Within r2SCAN meta-GGA, Au2CuSn (Fm-3m) (at 6 GPa) is found to have a density of states N(E) averaged over approximately EF ± 0.2 eV of 0.258 states/eV per atom and an average electron speed at the Fermi level of 10.02 10⁵ m/s.

Co4MnTi (No. 216) (+3% biaxial strain parallel to (001)) was studied in DFT (PBEsol), where its density of states N(E) averaged over approximately EF ± 0.2 eV equals 1.109 states/eV per atom, its near-EF spin polarization equals -52.88 %, its largest atomic spin magnetic moment equals 3.383 Bohr magnetons, its magnetocrystalline anisotropy per atom (positive favours an easy axis over an easy plane) equals 0.065 meV atom⁻¹, its MCA energy density (+ easy axis, − easy plane) equals 0.867 MJ/m³ and its orbital moment m_orb of the most strongly magnetic element equals 0.025 Bohr magnetons.

Cu2PdSi (No. 123) was studied in r2SCAN meta-GGA, where its density of states N(E) averaged over approximately EF ± 0.2 eV equals 0.371 states/eV per atom and its total energy with respect to the I4/mmm structure equals 12.30 meV atom⁻¹.

In5N2Sb3 (No. 44) (+1.6% uniaxial deformation along [010], cell otherwise fixed) was studied in DFT (PBEsol), where its density of states N(E) averaged over approximately EF ± 0.2 eV equals 0.269 states/eV per atom, its strain-induced change in total energy equals 2.369 meV atom⁻¹ and its uniaxial normal stress (compression negative) equals 2.119 GPa.